gas-phase reaction As(NCO)3 → As(NCO)2 + NCO; ωB97M-V//PBE0-D3(BJ) (remark: not checked against measurements); bond dissociation enthalpy, ΔH_298 313.8 kJ/mol; Gibbs free energy of reaction at 298 K and 1 bar 264 kJ/mol; Gibbs free energy of reaction at 500 K and 1 bar 228 kJ/mol; Gibbs free energy of reaction at 700 K and 1 bar 193 kJ/mol
hexagonal ruthenium (Ru) (space group P6_3/mmc), boron interstitial at the I1 intrinsic stacking fault on the (0001) plane; r2SCAN; Bader charge of B at the lowest-energy site in the fault -0.12 e; nearest-neighbor distance of B at the most stable fault site 2.012 angstrom; Bader charge of B far from the fault -0.12 e; dNN(B) far from the fault 2.017 angstrom; defect relaxation volume away from the fault, in the bulk-like region 8.7 Å3
cubic boron nitride (BN) (space group F-43m), under uniaxial tension along [100], all other stress components relaxed; r2SCAN (remark: past the first instability in r2SCAN); effective elastic modulus of the slowest sound wave at tensile strain ε = 27.5% -560.7 GPa; effective elastic modulus of the slowest sound wave at tensile strain ε = 30% -665.1 GPa; effective elastic modulus of the slowest sound wave at tensile strain ε = 35% -109.3 GPa
quartz (silica) (space group P3_221), Si_{i}, spin-polarized, total moment 0 μB at charge state +4 and 1 μB at charge state +3, not the lowest-energy structure but a metastable one at charge state +4; DD-r2SCAN (remark: one charge is never the lowest (negative U); an unsure charge correction; such values missed their lab check); reorganization energy in charge state +4, from the optimized geometry of charge state +3 3.46 eV; reorganization energy in charge state +3, from the optimized geometry of charge state +4 3.12 eV
the reaction HF* + O* → OH* + F* on Rh(211); r2SCAN+rVV10//rev-vdW-DF2 (remark: not checked against measurements; the slab's lower magnetic state isn't used); reaction energy at infinite separation of the adsorbed species -0.94 eV
Si0.5Ge0.5(100)-(2×1), with one H on each dimer atom, O atom (in C5H11O2; bonded to C, and to Si of the surface) of reacted tBuCOOH (turned into C5H11O2 (with H from the slab, on Si)), coverage 0.82 per nm²; r2SCAN ΔSCF on r2SCAN+rVV10 geometries (remark: one random arrangement of the alloy; other products may be lower); O 1s XPS peak position on a binding-energy scale zeroed at the adsorbate-free surface's vacuum level and calibrated with one measured line 536.26 eV
Co(0001), with a full layer of H in fcc hollows versus amorphous SiO2 with 4.1 OH per nm², initial uptake of HfCl4 after the inhibitor (dimethylamino)trimethylsilane (100 Pa; a layer with a one-molecule gap in each cell wherever it stays), precursor at 10 Pa; transition-state theory on rev-vdW-DF2//r2SCAN+rVV10 (no better than guessing on published processes) (remark: this method missed its lab check on sticking probabilities; first steps on ideal surfaces, not a film's selectivity; one patch of a glass that a learned potential made; the limits are for a further step that takes 1 s or no time; the slab has a lower form; this approach missed its lab check on selectivity; uptake on H-covered Co may be too high; uptake on SiO2 may be too high); lower limit of log10 of the uptake rate on H-covered Co over that on SiO2 (150 °C) -20.5; lower limit of log10 of the uptake rate on H-covered Co over that on SiO2 (250 °C) -18.9; upper limit of log10 of the uptake rate on H-covered Co over that on SiO2 (150 °C) -8.4; upper limit of log10 of the uptake rate on H-covered Co over that on SiO2 (250 °C) -6.9
amorphous InGaZnO4 containing an H_i defect, H attached to both Zn (1.59 Å) and In (2.15 Å), 2.61 Å from the closest O, charge state q = -1; r2SCAN (remark: a learned potential made the glass; this method's wavenumbers just missed their lab check); highest harmonic vibrational frequency of H 1652 cm-1; net atomic charge of H from Bader analysis -0.42 e
tetragonal zirconium trialuminide (Al3Zr) (space group I4/mmm), Ni_{Al}, Al site (4e) in the ZrAl3-type structure; PBEsol (remark: not checked against measurements); defect formation energy relative to the lowest-energy Ni site at the Al-rich limit where a native defect becomes spontaneous 1.19 eV; defect formation energy relative to the lowest-energy Ni site at the Zr-rich limit where a native defect becomes spontaneous 0.42 eV; defect formation energy relative to the lowest-energy Ni site, with chemical potentials halfway between their extremes 0.42 eV
antipolar orthorhombic (Pbca) ZrO2 with Y on 6.25% of the cation sites and compensating vacancies on 1.56% of the O sites, with the dopants filling adjacent cation planes in turn, normal to the polar phase's b axis, stress-free, Zr30Y2O63 cell; HSE06 on r2SCAN+rVV10 geometries (remark: not checked against measurements); relative energy with respect to the ferroelectric Pca2_1 phase -4.9 meV per formula unit
gallium antimonide-I, Zn_{Ga}, defect charge -1, conc. 1E20 cm-3, temp. 300 K, relaxation-time approx., w/o free-carrier scattering; PBEsol (partly with r2SCAN force constants) + T-matrix and Boltzmann transport (remark: the same calculation in r2SCAN missed its lab check on dopants that give free carriers; the defect's scattering is probably a little low; the host's gap nearly or wholly closes in this functional); frequency at which the cumulative κL reaches 50% of its total 1.1 THz; phonon mean free path at 50% cumulative thermal conductivity 430 nm
gaseous AlCl2(NHMe), name: dichloro(methylamido)aluminium; ωB97M-V without VV10//ωB97X-D3(BJ); total dipole moment 2.34 D
aqueous conversion of [La(SO4)(H2O)7]⁺ (capped square antiprismatic, singlet, ligand bound by 2 sulfuryl O) to [La(SO4)(H2O)8]⁺ (capped square antiprismatic, singlet, ligand bound by 1 sulfuryl O), balanced by liquid water; ligand, in any protonation state: sulfate; ωB97M-V/SMD//B3LYP-D4 with no outer waters (remark: not checked against measurements); standard ΔG at 25 °C 17.1 kJ/mol
a-In–Ga–Zn–O with cation ratio In:Ga:Zn = 3:1:2, O atom (bonded to 2 In and 2 Zn at 2.00 to 2.26 Å), quenched structure 4, no defects; HSE06 on r2SCAN geometries (remark: such values missed their lab check; a learned potential made the glass); electric quadrupole coupling constant C_Q of the O-17 nucleus 2.62 MHz
amorphous Al2O3 with 7.2 OH per nm², Cl atom (bonded to In; Cl-In 2.36 Å) of intact adsorbed InCl3, coverage 0.90 per nm²; r2SCAN ΔSCF on r2SCAN+rVV10 geometries (remark: its lab check passed, but had no case like this; one small patch, and a learned potential made the glass; the surface is metastable, as it has a lower form; a bond of the surface opens); Cl 2p3/2 XPS peak position on a binding-energy scale zeroed at the adsorbate-free surface's vacuum level and calibrated with one measured line 202.96 eV
gaseous PH2(tBu), name: (tert-butyl)phosphine; binary-encounter-Bethe (BEB) theory on Hartree-Fock orbitals with an ωB97M-V threshold (remark: not checked against measurements); Maxwellian-averaged ionization rate coefficient at an electron temperature of 2 eV 3.7e-16 m³/s; Maxwellian-averaged ionization rate coefficient at an electron temperature of 3 eV 2.9e-15 m³/s; Maxwellian-averaged ionization rate coefficient at an electron temperature of 5 eV 1.9e-14 m³/s; Maxwellian-averaged ionization rate coefficient at an electron temperature of 10 eV 1e-13 m³/s
TiN(111) with a monolayer of O occupying the next N sites and an H:O ratio of 1:3 in that layer, versus amorphous SiO2 with 4.1 OH per nm², initial uptake of (ethylcyclopentadienyl)(pyrrolyl)ruthenium with no inhibitor, under 10 Pa of precursor; transition-state theory on optB88-vdW//r2SCAN+rVV10 (no better than guessing on published processes) (remark: r2SCAN+rVV10 missed its lab check on sticking probabilities; first steps on ideal surfaces, not a film's selectivity; one patch of a glass that a learned potential made; the limits are for a further step that takes 1 s or no time; the slab has a lower form; this approach missed its lab check on selectivity; uptake on SiO2 is rough; uptake on oxidised TiN may be too high); lower limit of the base-10 logarithm of the rate of uptake on oxidised TiN relative to that on SiO2 at 150 °C -5.9; lower limit of the base-10 logarithm of the rate of uptake on oxidised TiN relative to that on SiO2 at 250 °C -5.7; upper end of the estimated range of log10 of the oxidized TiN to SiO2 uptake rate ratio at 150 °C 0.0; upper end of the estimated range of log10 of the oxidized TiN to SiO2 uptake rate ratio at 250 °C -3.3
2H-tungsten diselenide, nearest-neighbor H_{i}–H_{i} pair, 2H polytype, at the measured lattice, charge 0, Ci but nearly C2h symmetry, local vibrational mode: the highest of 5, mainly a stretch of H-H; r2SCAN; proportion of the vibrational mode's kinetic energy carried by one atom of the defect's hydrogen pair 0.50; mode kinetic energy fraction on the second of the defect's two H atoms 0.50; angle between the c axis and the displacement of the other of the two H atoms in the defect 86 degrees
tetragonal-phase MoSi2(110) / TiN(111) (Ti-terminated) coincidence interface containing interstitial C, 1 solute per 0.71 nm², 4:9 surface unit cell match, twist angle 0.1°, TiN strain 0.9% and 0.6%; RPBE (remark: the same calculation in r2SCAN missed its lab check; an idealized interface, with no sites tried inside the TiN; the conductor would break within itself first); Rice-Wang change in work of separation per solute atom, solute on the MoSi2 fracture surface (negative if embrittling) -0.56 eV
aqueous oxidation of the Si-As bond of Si(OH)3-AsH2 (a cluster model of arsenic-doped silicon) by peracetic acid, 3 extra explicit H2O, [etchant] = 1 M, multistep oxidation pathway; LC-ωPBE-D3(BJ)/SMD//B3LYP-D4 (remark: this method missed its lab check); relative Gibbs energy of the post-reaction complex (25 °C, separated reactants as zero) -381.1 kJ/mol
a-TiO2 with an OH site density of 4.1 sites/nm², inhibitor layer of pyridine (bound by pyridine + H* → C5H6N*), surface cell area 1.46 nm²; optB88-vdW//r2SCAN+rVV10 (remark: r2SCAN+rVV10 missed its lab check on layers' densities and losses; one more molecule would fit; one patch of a glass that a learned potential made); differential adsorption reaction energy per molecule, 0.7 → 1.4 molecules/nm² (negative = exothermic) -1.18 eV; differential adsorption reaction energy per molecule, 1.4 → 2 molecules/nm² (negative = exothermic) -0.89 eV
Si-terminated IrSi(011) slab with C substituted at one Si site 1.5 Å below the surface, b < a < c setting; r2SCAN+rVV10 on rescaled rev-vdW-DF2 geometries (remark: the same calculation in rev-vdW-DF2 missed its lab check on pure metals); substitution energy E_subst with CH4 gas minus 2 H2 as the C source and solid Si as the Si sink 5.07 eV; segregation energy E_seg with respect to the same type of site at a depth of 4.5 Å (negative if this site is favoured) -0.36 eV
Ca/Si co-substituted wurtzite AlN with cation-site fractions of 16.7% Ca and 16.7% Si, (0001) layer biaxially strained by -1%, one Al32Ca8Si8N48 quasirandom cell, no configurational averaging; LDA (remark: not checked against measurements); lattice parameter a 3.130 angstrom; unit-cell parameter c 5.072 angstrom
one O atom filling a single Si vacancy in the top atomic layer of the Si-terminated (111) facet of CoSi2, optimized geometry has O off its nominal site; BEEF-vdW on rescaled rev-vdW-DF2 geometries (remark: the same calculation in rev-vdW-DF2 missed its lab check on pure metals; the thin clean slab is slightly more stable with its upper planes slid; reference state: in this small cell a structure with slid planes lies lower); segregation energy E_seg with respect to the same type of site at a depth of 6.1 Å (negative if this site is favoured) -1.40 eV
B–CF3 bond cleavage in gas-phase B(CF3); CCSD(T)//ωB97X-D3(BJ) (remark: not checked against measurements); bond strength (BDE, 0 K) 3.38 eV
one Sb atom on free-standing monolayer h-BN with a six-atom hole (one ring); rev-vdW-DF2 on r2SCAN+rVV10 geometries (remark: the same calculation in r2SCAN+rVV10 missed its lab check); binding strength at the deepest site, measured from the isolated atom (positive if bound) 5.02 eV; energy change from an adatom on the pristine sheet to the most stable site -4.85 eV
AlN(10-10) passivated with one NH2 group on every outermost Al and one H atom on every outermost N, band of the antisymmetric deformation of CH3 bonded to N (12 modes per cell) at the reacting site after the step N-H* + Hf(NMe2)4 → N-Hf(NMe2)3* + HNMe2, 0.9 nm² surface cell; r2SCAN+rVV10 (remark: noisy force constants; the product may have lower forms); intensity-weighted mean harmonic frequency 1473 cm-1; harmonic frequency of the deuterated isotopologue (D replacing H) 1062 cm-1
one Pb atom on free-standing monolayer 1H-WS2 with one S vacancy in the upper face; RPBE on r2SCAN+rVV10 geometries (remark: not checked against measurements; assumes that the spin changes freely); Ea for penetration of the sheet from above, from the landing site 8.64 eV; energy barrier for penetration through the sheet from below, measured from the landing site 7.10 eV
3R-molybdenum disulfide (space group R3m), Ta_{i}; r2SCAN+rVV10 with HSE06 band edges (remark: a lower state may be missing; spin-orbit coupling matters here, and is left out; less sure for a partly filled d or f shell; a charge may not be stable); trap level Et − Ev (+/2+) 0.64 eV; trap depth Ec − Et (+/2+) 0.79 eV
H-covered Si(001)-2×1, reaction BCl3(g) + H* → BCl2* + HCl(g) (exchange with a surface group; the two bonds swap partners) at a surface Si atom, 2.36 nm² cell; transition-state theory on ωB97M-V//r2SCAN+rVV10 (remark: not checked against measurements); log10(k/s⁻¹) from the adsorbed state at 800 °C 4.4
AlH(N(CH3)3)* on Al-terminated Al3Ta(110); RPBE//rev-vdW-DF2 (remark: the same calculation in rev-vdW-DF2 missed its lab check); ΔE_form (ref. Al(s), CH4(g), NH3(g), H2(g)) 3.23 eV
O vacancy decorated with NH near the interface of amorphous HfO2 on amorphous In2O3, in the amorphous In2O3, 1.3 Å away from interface 1; HSE06 (remark: one site in one model; a nearby site is lower; a lower state of another sort isn't counted; a lower structure may be missing; not checked against measurements); binding energy relative to an isolated NH radical (positive if bound) with the Fermi level at the conduction band minimum of amorphous In2O3 1.83 eV